DFT results

NiO (space group Fm-3m), Li substituting for Ni, 12.5% Li
functional: DFT-PBEsol
remark: not the ground state
spin polarization P close to the Fermi level: -3.22 %